GaYP2 (#115)
functional: AM05
ΔEf: -0.55 eV per atom

Ag3Cu (#221)
functional: DFT-HSE06
remark: doubtful: it includes the strain energy of another functional's geometry
ΔEf: 0.06 eV per atom